Computed values

Crystal & Space group & Method & Shear modulus [GPa] & Young's modulus (Y) [GPa] \\
\hline
cubic ThNiPb & F-43m & r2SCAN & 51 & 131 \\